Relaxed structures from a DFT study of the reaction H2S → SH* + H* (dissociative adsorption) on W(110), with half a layer of O in threefold hollows (2×1)

They can include metastable forms and reference structures, such as a clean host or a free molecule. Learned potentials proposed many of the starting structures, and made any amorphous part.

A slab (H2O8SW64), relaxed in r2SCAN+rVV10 with the first 32 atoms held:
75
Lattice="10.9511 0 0 -3.6504 10.3248 0 0 0 22.5" pbc="T T F"
W 0.913 1.291 6
W 3.65 1.291 6
W 6.388 1.291 6
W 9.126 1.291 6
W 0 3.872 6
W 2.738 3.872 6
W 5.475 3.872 6
W 8.213 3.872 6
W -0.913 6.453 6
W 1.825 6.453 6
W 4.563 6.453 6
W 7.301 6.453 6
W -1.825 9.034 6
W 0.913 9.034 6
W 3.65 9.034 6
W 6.388 9.034 6
W 0 0 8.235
W 2.738 0 8.235
W 5.476 0 8.235
W 8.213 0 8.235
W -0.913 2.581 8.235
W 1.825 2.581 8.235
W 4.563 2.581 8.235
W 7.301 2.581 8.235
W -1.825 5.162 8.235
W 0.913 5.162 8.235
W 3.65 5.162 8.235
W 6.388 5.162 8.235
W -2.738 7.744 8.235
W 0 7.744 8.235
W 2.738 7.744 8.235
W 5.475 7.744 8.235
W 1.81 6.476 10.45
W 0.894 1.309 10.507
W 3.629 1.299 10.457
W 6.376 1.297 10.495
W 9.112 1.306 10.472
W -0.002 3.887 10.497
W 2.721 3.885 10.456
W 5.469 3.881 10.496
W 8.21 3.877 10.472
W -0.921 6.466 10.499
W 4.554 6.462 10.498
W 7.284 6.463 10.457
W -1.839 9.044 10.503
W 0.892 9.049 10.461
W 3.64 9.043 10.496
W 6.37 9.043 10.458
W 5.365 0.081 12.662
W 10.846 0.069 12.66
W 7.279 2.548 12.7
W 1.832 2.554 12.705
W 4.447 2.662 12.658
W 0.931 5.141 12.691
W 6.407 5.135 12.716
W 3.559 5.246 12.653
W 9.033 5.244 12.656
W 0.01 7.721 12.717
W 5.493 7.711 12.715
W 2.636 7.826 12.659
W 8.113 7.82 12.668
W -0.907 10.298 12.721
W 4.565 10.284 12.704
W 9.898 2.619 12.785
O 1.333 0.894 13.877
O 6.818 0.891 13.856
O 5.892 3.479 13.857
O 0.55 3.564 13.882
O -0.485 6.064 13.853
O 4.984 6.063 13.856
O -1.414 8.642 13.865
O 4.067 8.633 13.853
S 9.453 2.136 15.272
H -0.243 1.779 15.635
H 9.607 3.363 15.826

A slab (H2O8SW64), relaxed in r2SCAN+rVV10 with the first 32 atoms held:
75
Lattice="10.9511 0 0 -3.6504 10.3248 0 0 0 22.5" pbc="T T F"
W 0.913 1.291 6
W 3.65 1.291 6
W 6.388 1.291 6
W 9.126 1.291 6
W 0 3.872 6
W 2.738 3.872 6
W 5.475 3.872 6
W 8.213 3.872 6
W -0.913 6.453 6
W 1.825 6.453 6
W 4.563 6.453 6
W 7.301 6.453 6
W -1.825 9.034 6
W 0.913 9.034 6
W 3.65 9.034 6
W 6.388 9.034 6
W 0 0 8.235
W 2.738 0 8.235
W 5.476 0 8.235
W 8.213 0 8.235
W -0.913 2.581 8.235
W 1.825 2.581 8.235
W 4.563 2.581 8.235
W 7.301 2.581 8.235
W -1.825 5.162 8.235
W 0.913 5.162 8.235
W 3.65 5.162 8.235
W 6.388 5.162 8.235
W -2.738 7.744 8.235
W 0 7.744 8.235
W 2.738 7.744 8.235
W 5.475 7.744 8.235
W 0.906 1.3 10.495
W 3.646 1.297 10.468
W 6.386 1.304 10.5
W 9.109 1.303 10.457
W -0.009 3.881 10.498
W 2.72 3.883 10.456
W 5.468 3.885 10.496
W 8.198 3.893 10.453
W -0.923 6.462 10.496
W 1.807 6.463 10.459
W 4.55 6.464 10.502
W 7.281 6.467 10.463
W -1.835 9.041 10.496
W 0.901 9.048 10.471
W 6.369 9.044 10.46
W 3.63 9.055 10.51
W 4.471 2.672 12.643
W 10.837 0.086 12.658
W 1.844 2.555 12.713
W 7.317 2.557 12.7
W 9.949 2.666 12.657
W 0.929 5.133 12.714
W 6.399 5.139 12.718
W 3.55 5.244 12.667
W 9.025 5.246 12.66
W 0.002 7.706 12.703
W 5.482 7.717 12.72
W 2.632 7.818 12.665
W 8.104 7.822 12.666
W -0.93 10.295 12.69
W 4.574 10.3 12.711
W 5.342 0.046 12.77
O 1.343 0.898 13.86
O 6.926 0.964 13.894
O 0.425 3.484 13.858
O 5.901 3.481 13.857
O -0.492 6.059 13.855
O 4.977 6.064 13.864
O -1.395 8.642 13.867
O 4.069 8.645 13.868
S 1.23 10.132 15.339
H -0.065 9.801 15.53
H 4.697 1.081 15.75

A slab (H2O8SW64), relaxed in r2SCAN+rVV10 with the first 32 atoms held:
75
Lattice="10.9511 0 0 -3.6504 10.3248 0 0 0 22.5" pbc="T T F"
W 0.913 1.291 6
W 3.65 1.291 6
W 6.388 1.291 6
W 9.126 1.291 6
W 0 3.872 6
W 2.738 3.872 6
W 5.475 3.872 6
W 8.213 3.872 6
W -0.913 6.453 6
W 1.825 6.453 6
W 4.563 6.453 6
W 7.301 6.453 6
W -1.825 9.034 6
W 0.913 9.034 6
W 3.65 9.034 6
W 6.388 9.034 6
W 0 0 8.235
W 2.738 0 8.235
W 5.476 0 8.235
W 8.213 0 8.235
W -0.913 2.581 8.235
W 1.825 2.581 8.235
W 4.563 2.581 8.235
W 7.301 2.581 8.235
W -1.825 5.162 8.235
W 0.913 5.162 8.235
W 3.65 5.162 8.235
W 6.388 5.162 8.235
W -2.738 7.744 8.235
W 0 7.744 8.235
W 2.738 7.744 8.235
W 5.475 7.744 8.235
W 0.907 1.299 10.495
W 3.644 1.298 10.467
W 6.385 1.304 10.503
W 9.11 1.303 10.457
W -0.009 3.88 10.499
W 2.719 3.884 10.455
W 5.469 3.886 10.495
W 8.198 3.891 10.455
W -0.922 6.461 10.496
W 1.808 6.464 10.46
W 4.551 6.464 10.502
W 7.282 6.466 10.461
W -1.833 9.041 10.494
W 0.902 9.048 10.469
W 6.37 9.044 10.458
W 3.629 9.054 10.513
W 4.472 2.684 12.642
W 10.842 0.083 12.659
W 1.845 2.554 12.712
W 7.316 2.551 12.704
W 9.95 2.661 12.658
W 0.931 5.131 12.714
W 6.401 5.138 12.717
W 3.55 5.246 12.669
W 9.026 5.243 12.661
W 0.006 7.705 12.703
W 5.485 7.715 12.72
W 2.635 7.823 12.672
W 8.105 7.817 12.662
W -0.928 10.289 12.688
W 4.58 10.298 12.71
W 5.348 0.062 12.761
O 1.347 0.896 13.867
O 6.924 0.936 13.889
O 0.426 3.481 13.857
O 5.908 3.483 13.856
O -0.49 6.057 13.855
O 4.979 6.064 13.864
O -1.4 8.629 13.859
O 4.071 8.643 13.869
S 4.553 0.245 15.285
H 3.203 0.29 15.355
H 0.915 9.3 15.755

A slab (H2O8SW64), relaxed in r2SCAN+rVV10 with the first 32 atoms held:
75
Lattice="10.9511 0 0 -3.6504 10.3248 0 0 0 22.5" pbc="T T F"
W 0.913 1.291 6
W 3.65 1.291 6
W 6.388 1.291 6
W 9.126 1.291 6
W 0 3.872 6
W 2.738 3.872 6
W 5.476 3.872 6
W 8.213 3.872 6
W -0.913 6.453 6
W 1.825 6.453 6
W 4.563 6.453 6
W 7.301 6.453 6
W -1.825 9.034 6
W 0.913 9.034 6
W 3.65 9.034 6
W 6.388 9.034 6
W 0 0 8.235
W 2.738 0 8.235
W 5.476 0 8.235
W 8.213 0 8.235
W -0.913 2.581 8.235
W 1.825 2.581 8.235
W 4.563 2.581 8.235
W 7.301 2.581 8.235
W -1.825 5.162 8.235
W 0.913 5.162 8.235
W 3.65 5.162 8.235
W 6.388 5.162 8.235
W -2.738 7.744 8.235
W 0 7.744 8.235
W 2.738 7.744 8.235
W 5.476 7.744 8.235
W 0.901 1.298 10.494
W 3.638 1.306 10.47
W 6.369 1.31 10.509
W 9.105 1.299 10.459
W -0.008 3.88 10.494
W 2.734 3.877 10.469
W 5.472 3.885 10.5
W 8.197 3.884 10.457
W -0.922 6.462 10.497
W 1.808 6.463 10.457
W 4.555 6.466 10.497
W 7.286 6.475 10.452
W -1.835 9.043 10.495
W 0.895 9.042 10.457
W 3.638 9.044 10.502
W 6.368 9.049 10.464
W 5.372 0.071 12.658
W 10.843 0.083 12.666
W 1.803 2.546 12.688
W 7.312 2.555 12.709
W 9.926 2.664 12.66
W 0.932 5.135 12.713
W 6.407 5.138 12.697
W 3.559 5.248 12.65
W 9.036 5.248 12.654
W 0.019 7.713 12.714
W 5.489 7.721 12.718
W 2.639 7.823 12.667
W 8.114 7.826 12.66
W -0.906 10.286 12.699
W 4.571 10.3 12.722
W 4.425 2.623 12.777
O 1.357 0.897 13.868
O 6.804 0.897 13.876
O 0.427 3.479 13.857
O 6.029 3.553 13.894
O -0.489 6.064 13.855
O 4.992 6.066 13.852
O -1.403 8.639 13.854
O 4.064 8.645 13.864
S 4.002 2.498 15.347
H 3.135 1.489 15.576
H 5.083 1.773 15.711

A slab (H2O8SW64), relaxed in r2SCAN+rVV10 with the first 32 atoms held:
75
Lattice="10.9511 0 0 -3.6504 10.3248 0 0 0 22.5" pbc="T T F"
W 0.913 1.291 6
W 3.65 1.291 6
W 6.388 1.291 6
W 9.126 1.291 6
W 0 3.872 6
W 2.738 3.872 6
W 5.475 3.872 6
W 8.213 3.872 6
W -0.913 6.453 6
W 1.825 6.453 6
W 4.563 6.453 6
W 7.301 6.453 6
W -1.825 9.034 6
W 0.913 9.034 6
W 3.65 9.034 6
W 6.388 9.034 6
W 0 0 8.235
W 2.738 0 8.235
W 5.476 0 8.235
W 8.213 0 8.235
W -0.913 2.581 8.235
W 1.825 2.581 8.235
W 4.563 2.581 8.235
W 7.301 2.581 8.235
W -1.825 5.162 8.235
W 0.913 5.162 8.235
W 3.65 5.162 8.235
W 6.388 5.162 8.235
W -2.738 7.744 8.235
W 0 7.744 8.235
W 2.738 7.744 8.235
W 5.475 7.744 8.235
W 9.108 1.299 10.447
W 6.376 9.055 10.447
W 0.906 1.297 10.487
W 3.639 1.3 10.476
W 6.366 1.303 10.511
W -0.007 3.882 10.488
W 2.73 3.884 10.479
W 5.456 3.893 10.526
W 8.192 3.885 10.451
W -0.92 6.464 10.496
W 1.818 6.46 10.467
W 4.564 6.477 10.491
W 7.283 6.471 10.452
W -1.833 9.039 10.493
W 0.899 9.044 10.465
W 3.637 9.049 10.5
W 10.846 0.085 12.646
W 9.918 2.658 12.646
W 5.377 0.086 12.7
W 1.768 2.542 12.683
W 7.322 2.553 12.697
W 0.897 5.144 12.708
W 6.396 5.134 12.705
W 3.53 5.237 12.735
W 9.017 5.247 12.653
W 0.022 7.718 12.722
W 5.487 7.713 12.697
W 2.643 7.811 12.669
W 8.121 7.837 12.65
W -0.925 10.294 12.708
W 4.572 10.294 12.705
W 4.451 2.66 12.771
O 0.379 3.489 13.841
O 1.327 0.887 13.859
H 4.231 0.949 13.882
O 6.864 0.895 13.87
O 6.051 3.501 13.901
O -0.515 6.065 13.851
O 5.07 6.127 13.883
O -1.408 8.623 13.863
O 4.065 8.643 13.85
S 3.345 3.771 14.733
H 4.493 4 15.433

A slab (H2O8SW64), relaxed in r2SCAN+rVV10 with the first 32 atoms held:
75
Lattice="10.9511 0 0 -3.6504 10.3248 0 0 0 22.5" pbc="T T F"
W 0.913 1.291 6
W 3.65 1.291 6
W 6.388 1.291 6
W 9.126 1.291 6
W 0 3.872 6
W 2.738 3.872 6
W 5.475 3.872 6
W 8.213 3.872 6
W -0.913 6.453 6
W 1.825 6.453 6
W 4.563 6.453 6
W 7.301 6.453 6
W -1.825 9.034 6
W 0.913 9.034 6
W 3.65 9.034 6
W 6.388 9.034 6
W 0 0 8.235
W 2.738 0 8.235
W 5.476 0 8.235
W 8.213 0 8.235
W -0.913 2.581 8.235
W 1.825 2.581 8.235
W 4.563 2.581 8.235
W 7.301 2.581 8.235
W -1.825 5.162 8.235
W 0.913 5.162 8.235
W 3.65 5.162 8.235
W 6.388 5.162 8.235
W -2.738 7.744 8.235
W 0 7.744 8.235
W 2.738 7.744 8.235
W 5.475 7.744 8.235
W 3.632 1.299 10.443
W 2.723 3.882 10.45
W 0.895 1.304 10.506
W 6.372 1.291 10.482
W 9.104 1.302 10.476
W -0.019 3.89 10.516
W 5.477 3.876 10.491
W 8.204 3.882 10.487
W -0.917 6.465 10.506
W 1.808 6.469 10.454
W 4.549 6.466 10.488
W 7.293 6.461 10.471
W -1.832 9.045 10.498
W 0.893 9.048 10.451
W 3.64 9.044 10.497
W 6.373 9.048 10.462
W 5.379 0.103 12.643
W 4.47 2.667 12.644
W 3.539 5.259 12.644
W 10.858 0.087 12.681
W 1.856 2.554 12.698
W 9.959 2.637 12.706
W 0.926 5.141 12.702
W 6.337 5.141 12.69
W 0.015 7.719 12.703
W 5.476 7.734 12.707
W 2.64 7.831 12.664
W 8.105 7.832 12.673
W -0.901 10.293 12.706
W 4.57 10.305 12.722
W 7.295 2.563 12.759
W 9.008 5.248 12.767
O 1.339 0.904 13.86
O 6.794 0.856 13.881
O 0.531 3.489 13.869
O 5.822 3.493 13.866
O -0.377 6.112 13.891
O 4.975 6.086 13.854
H 7.937 6.258 13.879
O -1.378 8.664 13.86
O 4.058 8.653 13.855
S 8.64 3.544 14.672
H 9.643 2.812 15.248

A slab (H2O8SW64), relaxed in r2SCAN+rVV10 with the first 32 atoms held:
75
Lattice="10.9511 0 0 -3.6504 10.3248 0 0 0 22.5" pbc="T T F"
W 0.913 1.291 6
W 3.65 1.291 6
W 6.388 1.291 6
W 9.126 1.291 6
W 0 3.872 6
W 2.738 3.872 6
W 5.475 3.872 6
W 8.213 3.872 6
W -0.913 6.453 6
W 1.825 6.453 6
W 4.563 6.453 6
W 7.301 6.453 6
W -1.825 9.034 6
W 0.913 9.034 6
W 3.65 9.034 6
W 6.388 9.034 6
W 0 0 8.235
W 2.738 0 8.235
W 5.476 0 8.235
W 8.213 0 8.235
W -0.913 2.581 8.235
W 1.825 2.581 8.235
W 4.563 2.581 8.235
W 7.301 2.581 8.235
W -1.825 5.162 8.235
W 0.913 5.162 8.235
W 3.65 5.162 8.235
W 6.388 5.162 8.235
W -2.738 7.744 8.235
W 0 7.744 8.235
W 2.738 7.744 8.235
W 5.475 7.744 8.235
W 6.371 9.04 10.444
W 0.911 1.292 10.495
W 3.639 1.291 10.484
W 6.385 1.299 10.509
W 9.111 1.304 10.454
W -0.01 3.881 10.496
W 2.723 3.881 10.457
W 5.467 3.877 10.5
W 8.197 3.888 10.452
W -0.922 6.458 10.491
W 1.811 6.466 10.461
W 4.552 6.463 10.498
W 7.282 6.457 10.452
W -1.844 9.033 10.479
W 3.634 9.049 10.507
W 0.888 9.05 10.487
W 10.86 0.08 12.648
W 8.129 7.85 12.637
W 1.829 2.578 12.708
W 7.321 2.554 12.703
W 4.473 2.685 12.661
W 9.941 2.672 12.654
W 0.933 5.142 12.713
W 6.41 5.143 12.711
W 3.555 5.249 12.669
W 9.036 5.256 12.655
W -0.017 7.716 12.714
W 5.49 7.722 12.702
W 2.648 7.808 12.693
W 4.589 10.303 12.7
W 2.736 0.004 12.782
W 5.398 0.079 12.765
O 0.417 3.501 13.848
O 6.944 0.936 13.896
O 1.245 0.951 13.853
O 5.92 3.501 13.851
O -0.488 6.038 13.862
O 4.991 6.067 13.854
H 1.443 8.502 13.886
O -1.421 8.59 13.892
O 4.124 8.645 13.867
S 4.072 0.589 14.787
H 0.514 9.765 15.517

A slab (H2O8SW64), relaxed in r2SCAN+rVV10 with the first 32 atoms held:
75
Lattice="10.9511 0 0 -3.6504 10.3248 0 0 0 22.5" pbc="T T F"
W 0.913 1.291 6
W 3.65 1.291 6
W 6.388 1.291 6
W 9.126 1.291 6
W 0 3.872 6
W 2.738 3.872 6
W 5.476 3.872 6
W 8.213 3.872 6
W -0.913 6.453 6
W 1.825 6.453 6
W 4.563 6.453 6
W 7.301 6.453 6
W -1.825 9.034 6
W 0.913 9.034 6
W 3.65 9.034 6
W 6.388 9.034 6
W 0 0 8.235
W 2.738 0 8.235
W 5.476 0 8.235
W 8.213 0 8.235
W -0.913 2.581 8.235
W 1.825 2.581 8.235
W 4.563 2.581 8.235
W 7.301 2.581 8.235
W -1.825 5.162 8.235
W 0.913 5.162 8.235
W 3.65 5.162 8.235
W 6.388 5.162 8.235
W -2.738 7.744 8.235
W 0 7.744 8.235
W 2.738 7.744 8.235
W 5.476 7.744 8.235
W 7.289 6.474 10.447
W 6.37 9.043 10.447
W 0.906 1.3 10.487
W 3.643 1.303 10.479
W 6.369 1.311 10.526
W 9.105 1.304 10.45
W -0.008 3.882 10.495
W 2.73 3.879 10.467
W 5.477 3.896 10.491
W 8.196 3.89 10.452
W -0.92 6.458 10.493
W 1.811 6.464 10.464
W 4.55 6.467 10.499
W -1.832 9.041 10.486
W 0.902 9.044 10.475
W 3.628 9.046 10.51
W 10.831 0.077 12.645
W 9.034 5.256 12.65
W 8.107 7.829 12.645
W 1.809 2.562 12.706
W 7.308 2.553 12.704
W 4.443 2.656 12.735
W 9.93 2.667 12.651
W 0.934 5.137 12.721
W 6.4 5.132 12.696
W 3.556 5.231 12.668
W -0.013 7.713 12.708
W 5.483 7.712 12.704
W 2.639 7.83 12.7
W -0.97 10.285 12.683
W 4.585 10.297 12.698
W 5.363 0.078 12.772
O 1.291 0.908 13.84
O 0.398 3.486 13.85
O 4.978 6.062 13.85
O 6.965 0.92 13.901
O 5.983 3.546 13.883
O -0.494 6.043 13.863
O -1.41 8.632 13.859
O 4.127 8.64 13.87
H 1.496 8.694 13.883
S 4.257 1.192 14.734
H 5.405 1.427 15.432
